Calculated properties

Within DFT-PBE, AlInSe3 (space group P63/mmc) is found to have a C44 of 30.27 GPa.